DFT results

According to DFT (PBEsol), Sn<sub>3</sub>Ge<sub>3</sub>SeS<sub>2</sub>Te<sub>3</sub> (010) [Cm] (6.2 Å thick layer) has an average nearest-neighbour interatomic distance of 2.572 Å, a film thickness t from the outermost nuclear positions of 4.212 Å and a shortest nearest-neighbor distance of 2.443 Å.
At the DFT (PBE) level, D022 ZrAl<sub>3</sub> (100) [I4/mmm] (7.9 Å thick layer) shows an average nearest-neighbour interatomic distance of 2.781 Å, a film thickness t from the outermost nuclear positions of 6.030 Å and a shortest nearest-neighbor distance of 2.760 Å.
According to DFT (PBEsol), the (110) surface of ZrTiN2 [P4/mmm] (4.4 Å film) has an average nearest-neighbour interatomic distance of 2.110 Å, a film thickness t from the outermost nuclear positions of 2.249 Å and a shortest nearest-neighbor distance of 2.056 Å.
At the DFT (PBEsol) level, a (110) thin film of SrS (about 8 Å thick, with tin in place of the outermost strontium) shows an average nearest-neighbour interatomic distance of 2.766 Å, a thickness d from the bottommost to the topmost atom of 5.952 Å and a nearest-neighbor distance between a substituted site and the rest of the film of 2.752 Å.
According to DFT (PBEsol), AgCuIn<sub>6</sub> (110) [C2/m] (3.9 Å thick layer) has an average nearest-neighbour interatomic distance of 2.659 Å, a film thickness t from the outermost nuclear positions of 3.374 Å and a shortest nearest-neighbor distance of 2.551 Å.
According to DFT (PBEsol), β-Pt<sub>2</sub>Si (10-10) (16.9 Å thick layer) has an average nearest-neighbour interatomic distance of 2.410 Å, a film thickness t from the outermost nuclear positions of 15.17 Å and a shortest nearest-neighbor distance of 2.295 Å.
At the PBE+D3(BJ) level, a 2D slab of InS [P6<sub>3</sub>/mmc] (2-layer) shows an average nearest-neighbour interatomic distance of 2.534 Å, a thickness d from the bottommost to the topmost atom of 13.29 Å and a mean interlayer d-spacing of 8.110 Å.
According to r2SCAN meta-GGA, the (100) surface of Sc5InN6 [C2/m] (4.8 Å film) has an average nearest-neighbour interatomic distance of 2.208 Å, a film thickness t from the outermost nuclear positions of 3.155 Å and a shortest nearest-neighbor distance of 2.195 Å.
According to DFT (PBE), WNb (010) [Cmmm] (18.2 Å thick layer) has an average nearest-neighbour interatomic distance of 2.768 Å, a film thickness t from the outermost nuclear positions of 16.03 Å and a shortest nearest-neighbor distance of 2.685 Å.
At the DFT (PBEsol) level, Cs<sub>5</sub>RbCl<sub>6</sub> (10-10) [P-3m1] (4.2 Å thick layer) shows an average nearest-neighbour interatomic distance of 3.138 Å, a film thickness t from the outermost nuclear positions of 7.378 Å and a shortest nearest-neighbor distance of 3.076 Å.
At the DFT (PBEsol) level, a 2D slab of ordered Al<sub>0.5</sub>Ga<sub>0.5</sub>Te<sub>0.5</sub>Se<sub>0.25</sub>S<sub>0.25</sub> shows an average nearest-neighbour interatomic distance of 2.479 Å, a thickness d from the bottommost to the topmost atom of 4.972 Å, a unit cell dimension a of 3.853 Å, a b of 6.685 Å, an average nearest-neighbor distance around Al (CN = 4) of 2.498 Å and an average nearest-neighbor distance around Ga (CN = 4) of 2.549 Å.
At the DFT (PBE) level, CoAg (11-20) [R-3m] (5.4 Å thick layer) shows an average nearest-neighbour interatomic distance of 2.464 Å, a film thickness t from the outermost nuclear positions of 4.329 Å and a shortest nearest-neighbor distance of 2.282 Å.
At the DFT (PBE) level, ZnSnO<sub>3</sub> (100) [C2/m] (10.4 Å thick layer) shows an average nearest-neighbour interatomic distance of 2.009 Å, a film thickness t from the outermost nuclear positions of 9.180 Å and a shortest nearest-neighbor distance of 1.912 Å.
At the r2SCAN meta-GGA level, the (110) surface of TiNbCu2 [P4mm] (8.8 Å film) shows an average nearest-neighbour interatomic distance of 2.562 Å, a film thickness t from the outermost nuclear positions of 6.725 Å and a shortest nearest-neighbor distance of 2.495 Å.
At the DFT (PBEsol) level, ScCuSi (10-10) [P-62m] (5.5 Å thick layer) shows an average nearest-neighbour interatomic distance of 2.517 Å, a film thickness t from the outermost nuclear positions of 4.571 Å and a shortest nearest-neighbor distance of 2.428 Å.
According to DFT (PBE), a (001) thin film of Sc<sub>2</sub>AlN<sub>3</sub> (about 13 Å thick, with indium in place of the outermost scandium) has an average nearest-neighbour interatomic distance of 2.123 Å, a thickness d from the bottommost to the topmost atom of 11.01 Å and a nearest-neighbor distance between a substituted site and the rest of the film of 2.214 Å.